Computed values

formula, symmetry, theory, K0 [GPa]
Ca2Nb3O8, "C2/m, #12", DFT (r2SCAN), 137